When a neutral S-site vacancy (site 3 of 5) in a sheet of PtSn$_{2}$S$_{5}$Se (calculated in a cell of 27 atoms) is calculated with DFT (LDA) (remark: doubtful), the ionization potential is 5.6 eV.

When the (010) surface of CdHg2S2Se (space group Cmc21) (10.9 Å film) is calculated with DFT-PBEsol, the ionization potential is 5.6 eV.

We ran HISS on SrSbS$_{2}$I(110) surface (space group P2$_{1}$/m) (4.2 Å thick film) and found that its ionization potential is 6.8 eV.

When a (10$\bar{1}$1)-oriented film of silica (~14 Å thick, outermost O replaced by Se) is calculated with N12, the ionization potential is 5.8 eV.

We ran DFT (r2SCAN) on Mg$_{3}$SSe$_{2}$(100) surface (space group Immm) (9.5 Å thick film) and found that its ionization potential is 5.1 eV.

We ran DFT-PBEsol on double perovskite TiNiLa$_{2}$O$_{6}$(010) surface (5.5 Å thick film) and found that its ionization potential is 4.4 eV.

We ran TASK on chalcopyrite lithium aluminum telluride(110) surface (11.2 Å thick film) and found that its ionization potential is 6.0 eV.

We ran hybrid DFT (HSE06) on ordered CdS$_{0.4}$Se$_{0.6}$(11$\bar{2}$0) surface (space group R3m) (4.2 Å thick film) and found that its ionization potential is 6.4 eV.

We ran DFT-PBEsol on a neutral Te-site vacancy in a sheet of InSiTe$_{3}$ (calculated in a cell of 30 atoms) (remark: doubtful) and found that its ionization potential is 5.2 eV.

When InSb$_{2}$Se(010) surface (space group P$\bar{1}$) (13.9 Å thick film) is calculated with sX-LDA, the ionization potential is 5.2 eV.

When the (110) surface of Tl4ZrTe4 (space group C2/m) (12.1 Å film) is calculated with DFT (r2SCAN), the ionization potential is 4.7 eV.

We ran DFT (r2SCAN) on zinc oxide(100) surface (space group I4/m) (8.2 Å thick film) and found that its ionization potential is 5.7 eV. In the lab, ZnO (P63mc) shows an ionisation energy of 7.3 eV (n-type, photoelectric emission).

When ordered In$_{0.4}$Ga$_{0.6}$P(100) surface (space group I$\bar{4}$m2) (4.0 Å thick film) is calculated with HSEsol+SOC, the ionization potential is 5.8 eV.

We ran r²SCAN+D4 on a 2D form of lutetium oxybromide (space group R$\bar{3}$m) (1 layer thick) and found that its ionization potential is 7.5 eV.

When a sheet of Sn4PtS5Se5 (space group Cm) (2 layers) is calculated with r²SCAN+D3(BJ) (remark: doubtful), the ionization potential is 6.3 eV.

We ran hybrid DFT (HSE06) on ZnGePAs(010) surface (space group Cc) (15.7 Å thick film) and found that its ionization potential is 5.6 eV.

When cesium hexafluorobromate(11$\bar{2}$0) surface (space group R$\bar{3}$m) (14.4 Å thick film) is calculated with DFT (r2SCAN), the ionization potential is 8.2 eV.

When BeGeN$_{2}$(100) surface (space group Pna2$_{1}$) (12.9 Å thick film) is calculated with WC, the ionization potential is 5.4 eV.

We ran DFT (LDA) on a 2D form of BiSb$_{2}$GaSe$_{6}$ (space group Cm) (2L) (remark: doubtful) and found that its ionization potential is 5.7 eV.

We ran mBEEF on a (10$\bar{1}$0)-oriented film of SnPbS$_{2}$ (≈8-Å-thick layer, film plane {211} in the underlying cubic frame, outermost Pb exchanged for Hg) and found that its ionization potential is 4.8 eV.

When a 2D form of Mo$_{2}$SSe$_{2}$Te is calculated with hybrid DFT (HSE06) (remark: doubtful), the ionization potential is 5.4 eV.

We ran hybrid DFT (HSE06) on PbGe$_{2}$F$_{6}$(010) surface (space group C2/m) (6.9 Å thick film) (remark: doubtful: the cells may differ in a second way, such as a distortion that only some of them made, so their differences needn't come from the stated change) and found that its ionization potential is 7.6 eV.

We ran DFT (r2SCAN) on Ti$_{2}$PbO$_{5}$(100) surface (space group Pmmn) (5.6 Å thick film) and found that its ionization potential is 5.6 eV.

When FeNaO$_{6}$I(11$\bar{2}$0) surface (space group P312) (5.0 Å thick film) is calculated with r²SCAN+rVV10, the ionization potential is 6.9 eV.

When PdPb$_{2}$Cl$_{6}$(001) surface (space group P2$_{1}$/c) (4.0 Å thick film) is calculated with hybrid DFT (HSE06), the ionization potential is 7.7 eV.

When a sheet of Cu2SnBr6 (space group R-3) (4 layers) is calculated with HSE06+D3, the ionization potential is 6.8 eV.

When Ag$_{2}$BaGeS$_{4}$(001) surface (space group I222) (15.9 Å thick film) is calculated with HLE17, the ionization potential is 6.4 eV.

We ran HLE17 on a (001)-oriented film of ZnMg$_{2}$O$_{3}$ (≈13-Å-thick layer, film plane {100} in the underlying cubic frame, outermost Zn exchanged for Cd) and found that its ionization potential is 4.3 eV.

We ran DFT-PBEsol on ordered InSe$_{0.5}$S$_{0.5}$(100) surface (space group Pmn2$_{1}$) (10.1 Å thick film) and found that its ionization potential is 5.5 eV.

When a 2D form of monoclinic gallium telluride (1 layer thick) is calculated with PBEsol+D3, the ionization potential is 5.0 eV. As measured, GaTe (C2/m) has an ionisation energy of 4.95 eV.

When tin(II) bromide(10$\bar{1}$0) surface (space group P6$_{3}$/m) (14.3 Å thick film) is calculated with hybrid DFT (HSE06), the ionization potential is 6.7 eV.

When the (100) surface of SrBe2N2 (space group I4/mcm) (8.4 Å film) is calculated with DFT (r2SCAN), the ionization potential is 4.6 eV.